{"compound": "RhClBr2", "space_group": "C2/m", "method": "SCAN+rVV10", "hole eff. mass (directional harmonic avg.) [m_e]": 2.312}
{"compound": "Ga5P4As", "space_group": "R3m", "method": "PBEsol", "hole eff. mass (directional harmonic avg.) [m_e]": 0.197, "G_VRH [GPa]": 50.96, "Young's modulus E in the Hill approximation [GPa]": 126.5, "C11 [GPa]": 158.2, "C12 [GPa]": 48.09}
{"compound": "FrAgCu2TeSe", "space_group": "Cm", "system": "1 + 1 superlattice", "method": "TASK", "hole eff. mass (directional harmonic avg.) [m_e]": 0.661}
{"compound": "AlBP2", "space_group": "P-4m2", "method": "LDA", "hole eff. mass (directional harmonic avg.) [m_e]": 0.315}
{"compound": "CaZnO2", "space_group": "Cmcm", "method": "PBEsol", "hole eff. mass (directional harmonic avg.) [m_e]": 1.106}
{"compound": "Y2Se3", "space_group": "C2/c", "method": "GAM", "remark": "doubtful", "hole eff. mass (directional harmonic avg.) [m_e]": 0.484}
{"compound": "AgAlSiO4", "space_group": "I-4", "method": "PBEsol", "remark": "doubtful", "hole eff. mass (directional harmonic avg.) [m_e]": 2.813}
{"compound": "Cs3Au2I", "space_group": "Immm", "method": "PBEsol", "remark": "doubtful", "hole eff. mass (directional harmonic avg.) [m_e]": 0.991}
{"compound": "Cs2LiAg3F6", "space_group": "C2", "method": "PBEsol", "remark": "doubtful", "hole eff. mass (directional harmonic avg.) [m_e]": 3.227}
{"compound": "Li2TiO3", "space_group": "Imm2", "method": "r2SCAN", "hole eff. mass (directional harmonic avg.) [m_e]": 1.435}
{"compound": "Li2ScRhO4", "space_group": "P2/m", "method": "r2SCAN", "hole eff. mass (directional harmonic avg.) [m_e]": 1.986}
{"compound": "Cu2CdGeS2Te2", "space_group": "Fmm2", "method": "LAK", "hole eff. mass (directional harmonic avg.) [m_e]": 0.297}
{"compound": "Mg2CdZnTe2Se2", "space_group": "Pmm2", "method": "HSE06", "hole eff. mass (directional harmonic avg.) [m_e]": 0.359, "formation energy referenced to the Pmm2 phases of Mg2CdZnTe4 and Mg2CdZnSe4 [meV per atom]": 20.51}
{"compound": "ScSbSe3", "space_group": "P2_1/m", "method": "LDA", "hole eff. mass (directional harmonic avg.) [m_e]": 0.462, "G_VRH [GPa]": 16.34, "Young's modulus E in the Hill approximation [GPa]": 42.62, "isotropic Poisson ratio (VRH)": 0.304}
{"compound": "Mg2Zn4SeS4Te", "space_group": "P3", "method": "PBEsol", "hole eff. mass (directional harmonic avg.) [m_e]": 0.377, "G_VRH [GPa]": 23.69, "Young's modulus E in the Hill approximation [GPa]": 63.11, "C11 [GPa]": 98.95, "C12 [GPa]": 51.01, "C13 [GPa]": 40.65}
{"compound": "BeCdSe2", "space_group": "Pmc2_1", "method": "r2SCAN", "hole eff. mass (directional harmonic avg.) [m_e]": 0.434}
{"compound": "KPd2H", "space_group": "Fd-3m", "method": "r2SCAN", "remark": "doubtful", "hole eff. mass (directional harmonic avg.) [m_e]": 0.645}
{"compound": "Rb2PdF3I", "space_group": "Amm2", "method": "optB88-vdW", "remark": "doubtful", "hole eff. mass (directional harmonic avg.) [m_e]": 0.915}
{"compound": "Sn2GeSiO8", "space_group": "Cmmm", "method": "WC", "hole eff. mass (directional harmonic avg.) [m_e]": 1.378}
{"compound": "RbAu3Te2", "space_group": "P-3m1", "method": "PBEsol", "hole eff. mass (directional harmonic avg.) [m_e]": 0.346, "G_VRH [GPa]": 6.50, "Young's modulus E in the Hill approximation [GPa]": 16.82, "C11 [GPa]": 28.68, "C12 [GPa]": 11.18}
{"compound": "Rh2Bi2SeS", "space_group": "P21", "method": "TASK", "remark": "doubtful", "hole eff. mass (directional harmonic avg.) [m_e]": 0.327}
{"compound": "Cd2ZnSe2Te", "space_group": "I-4m2", "method": "r2SCAN", "hole eff. mass (directional harmonic avg.) [m_e]": 0.232}
{"compound": "Al2SeSH2", "space_group": "P1", "method": "optB88-vdW", "remark": "doubtful", "hole eff. mass (directional harmonic avg.) [m_e]": 2.648}
{"compound": "SrCaS2", "space_group": "R-3m", "method": "GLLB-SC", "hole eff. mass (directional harmonic avg.) [m_e]": 0.642}
{"compound": "BaZn2O3", "space_group": "Immm", "method": "LDA", "hole eff. mass (directional harmonic avg.) [m_e]": 0.887}
{"compound": "SnZrSe4", "space_group": "I-4", "method": "r2SCAN", "hole eff. mass (directional harmonic avg.) [m_e]": 0.883}
{"compound": "Pb3Sn2Se2Te3", "space_group": "R3m", "method": "r2SCAN", "remark": "doubtful", "hole eff. mass (directional harmonic avg.) [m_e]": 0.114}
{"compound": "Sr3CaN2F2", "space_group": "R-3m", "method": "r2SCAN+D3(BJ)-ATM", "remark": "doubtful", "hole eff. mass (directional harmonic avg.) [m_e]": 2.290}
{"compound": "CsCuSe", "space_group": "Cmcm", "method": "r2SCAN+D4", "hole eff. mass (directional harmonic avg.) [m_e]": 0.572}
{"compound": "Al2PbBr6", "space_group": "R3", "method": "r2SCAN+D3(BJ)", "hole eff. mass (directional harmonic avg.) [m_e]": 1.288}
{"compound": "NaLiTe", "space_group": "P42/mmc", "method": "r2SCAN", "hole eff. mass (directional harmonic avg.) [m_e]": 0.639}
{"compound": "BaSrCa2As2O", "space_group": "I4mm", "method": "MS2", "hole eff. mass (directional harmonic avg.) [m_e]": 0.315}